Ta4Si3Ge [C2/m, no. 12]; r2SCAN; ΔEf -0.20 eV/atom
NiAs-type RhBi [P63/mmc]; PBEsol; elastic stiffness coefficient c13 96.71 GPa; elastic stiffness coefficient c33 222.7 GPa; elastic stiffness coefficient c44 65.92 GPa; νH 0.338; speed of sound (longitudinal, polycrystalline) 3.954 km/s; aggregate shear-wave velocity VS 1.956 km/s
Zr4SiGe7 [Cm, no. 8]; PBEsol; speed of sound (longitudinal, polycrystalline) 5.714 km/s; aggregate shear-wave velocity VS 3.414 km/s; Debye temperature ΘD from the average sound velocity 432.8 K
TaZnGaMg [I-4m2]; HISS; average volume per atom 16.3 A^3/atom
PbGeSiN4 [Imma, no. 74], at the lattice parameters of SnGeSiN4; HSE06; theoretical electronic band gap 1.50 eV
CsCl-type RhIn [Pm-3m], -0.8% biaxial strain in the (110) plane; HSE06 (remark: without LO-TO splitting); highest phonon wavenumber at q = 0 (without LO–TO splitting) 187 cm-1
In2Ga3P3Te3 [Pmm2]; MACE-MPA-0 (machine-learned potential); ΔEf -0.34 eV/atom
BaSr2CaSe4 [P2/m, no. 10]; PBEsol; lowest optical-branch frequency at the BZ center (negative for an imaginary mode) 62.44 cm-1; mean clamped-ion dielectric constant 5.572; static refractive index n(0) averaged over directions 2.361
tin telluride (SnTe) [Pnma, no. 62], at p = 3 GPa; r2SCAN+rVV10; mean density of states in a window of roughly ±0.2 eV centred on EF 0.038 states/eV per atom
Hg4SSe2Te [Amm2]; PBEsol; lowest optical-branch frequency at the BZ center (negative for an imaginary mode) 11.95 cm-1
BaSrNi4 [Immm, no. 71]; MACE-MPA-0 (machine-learned potential) (remark: without LO-TO splitting); highest phonon wavenumber at q = 0 (without LO–TO splitting) 199 cm-1
Cs2MoBr5 [P4/mmm, no. 123]; PBEsol (remark: not the ground state); Debye temperature ΘD from the average sound velocity 127.3 K
Zr2InAl [I-4m2, no. 119]; PBEsol; elastic stiffness coefficient c13 49.30 GPa; elastic stiffness coefficient c33 183.0 GPa; elastic stiffness coefficient c44 42.32 GPa; Drude plasma energy ħω_p averaged over directions 2.981 eV; intraband plasma frequency ωp (E ∥ ab) 2.555 eV; Drude plasma frequency for light polarized along c 3.689 eV
LaGeAl3 [I4mm, no. 107]; HSE06; theoretical electronic band gap 0.00 eV
TiCo3Ga4 [P4/mmm, no. 123], at the lattice parameters of MnCo3Ga4; r2SCAN (remark: doubtful: a control may not isolate what it is meant to, or may not be quite as described); mean density of states in a window of roughly ±0.2 eV centred on EF 0.569 states/eV per atom
ScAlN2 [P2/m, no. 10]; PBEsol; unit cell dimension a 5.237 angstrom; b-axis length 3.026 angstrom; lattice parameter c 7.417 angstrom; volumetric mass density 4.237 g/cc; average nearest-neighbour interatomic distance 2.098 angstrom; cell angle beta (conventional cell) 90.51 °